Simulation summary

When an In atom (bonded to 6 O; to 5 O without the defect; 3.90 Å from the defect) at an O vacancy holding one H (charge +1; as H on metal; the missing O was bonded to 4 In; nearest metals In at 2.0 Å, In at 2.4 Å, In at 2.4 Å, In at 2.9 Å and In at 3.4 Å) in a-InZnO (In:Zn = 5:1) is calculated with r2SCAN (remark: such values missed their lab check, which had only other elements; a learned potential made the glass), the indium-115 quadrupolar coupling C_Q is 301 MHz and the quadrupolar asymmetry is 0.83.
We ran r2SCAN on an In atom (bonded to 6 O; to 5 O without the defect; 2.92 Å from the defect) at an O vacancy holding two H (charge +2; as one H on metal and a hydroxyl; the missing O was bonded to 2 In, 1 Ga and 1 Zn; nearest metals Zn at 1.8 Å, Ga at 1.9 Å, In at 2.8 Å, In at 2.8 Å and In at 3.2 Å) in amorphous In-Ga-Zn oxide (In:Ga:Zn = 3:2:1) (remark: such values missed their lab check, which had only other elements; a learned potential made the glass) and found that its indium-115 quadrupolar coupling C_Q is 180 MHz and its quadrupolar asymmetry is 0.85.
When an In atom (bonded to 5 O; 3.98 Å from the defect) at an O vacancy holding one H (charge +1; as H on metal; the missing O was bonded to 3 In and 1 Zn; nearest metals Zn at 2.0 Å, In at 2.1 Å, In at 2.2 Å, In at 2.8 Å and In at 3.5 Å) in a-InZnO (In:Zn = 2:1) is calculated with r2SCAN (remark: such values missed their lab check, which had only other elements; a learned potential made the glass; the sign means little, as η is near 1), the indium-115 quadrupolar coupling C_Q is -106 MHz and the quadrupolar asymmetry is 0.99.
When an In atom (bonded to 5 O and 1 H; to 6 O without the defect; 2.36 Å from the defect) (the higher in coupling of 2 such) at an O vacancy holding two H (charge +2; as one H on metal and a hydroxyl; the missing O was bonded to 2 In and 2 Ga; nearest metals Ga at 1.8 Å, In at 2.4 Å, Ga at 2.4 Å, In at 2.4 Å and Ga at 3.4 Å) in a-InGaO (In:Ga = 3:1) is calculated with HSE06 on r2SCAN geometries (remark: such values missed their lab check, which had only other elements; a learned potential made the glass), the indium-115 quadrupolar coupling C_Q is -254 MHz.
We ran r2SCAN on an In atom (with a share of the trapped electrons; neighbours O at 2.16, 2.22, 2.26 and 2.28 Å; nearest metal In at 2.87 Å; 1.91 Å from the defect) at an O vacancy with one H 2.3 Å away (charge -1; as H on metal; the missing O was bonded to 3 In; the metals nearest to the vacant site are In at 1.5 Å, In at 1.9 Å, In at 2.3 Å, In at 3.1 Å and In at 3.5 Å) in amorphous oxide with a metal composition of In:Ga:Zn = 10:1:1 (remark: such values missed their lab check, which had only other elements; a learned potential made the glass; it may ionize in a larger cell; metals trap two of the electrons, and in HSE06 such forms are almost never as stable as charge +1; the sign means little, as η is near 1) and found that its indium-115 quadrupolar coupling C_Q is 320 MHz and its quadrupolar asymmetry is 0.89.
We ran HSE06 on r2SCAN geometries on an In atom (bonded to 4 O; to 5 O without the defect; 2.72 Å from the defect) at an O vacancy (charge +2; the missing O was bonded to 4 In; nearest metals In at 2.2 Å, In at 2.5 Å, In at 2.6 Å, In at 2.7 Å and In at 3.1 Å) in amorphous oxide with a metal composition of In:Ga:Zn = 3:1:1 (remark: such values missed their lab check, which had only other elements; a learned potential made the glass) and found that its indium-115 quadrupolar coupling C_Q is -210 MHz.
When an In atom (with a share of the trapped electrons; neighbours O at 2.14, 2.15, 2.19 and 2.23 Å; nearest metal In at 2.92 Å; 2.05 Å from the defect) at an O vacancy holding one H (charge -1; as H on metal; the missing O was bonded to 2 In and 2 Ga; nearest metals In at 1.6 Å, In at 2.1 Å, Ga at 2.2 Å, Ga at 2.3 Å and Zn at 3.4 Å) in amorphous In-Ga-Zn oxide (In:Ga:Zn = 2:3:1) is calculated with r2SCAN (remark: such values missed their lab check, which had only other elements; a learned potential made the glass; metals trap two of the electrons, and in HSE06 such forms are almost never as stable as charge +1; the sign means little, as η is near 1), the indium-115 quadrupolar coupling C_Q is 205 MHz and the quadrupolar asymmetry is 0.85.
We ran HSE06 on r2SCAN geometries on an In atom (with a share of the trapped electrons; neighbours O at 2.15, 2.23, 2.26, 2.29 and 2.33 Å; nearest metal In at 3.05 Å; 2.22 Å from the defect) at an O vacancy holding one H (charge -1; as H on metal; the missing O was bonded to 4 In; nearest metals In at 1.9 Å, In at 2.2 Å, In at 2.4 Å, In at 2.4 Å and In at 3.4 Å) in a-In$_2$O$_3$ (remark: such values missed their lab check, which had only other elements; a learned potential made the glass; it may ionize in a larger cell; metals trap two of the electrons, and in HSE06 such forms are almost never as stable as charge +1; includes a lasting rearrangement of the glass; the sign means little, as η is near 1) and found that its indium-115 quadrupolar coupling C_Q is 159 MHz and its quadrupolar asymmetry is 0.87.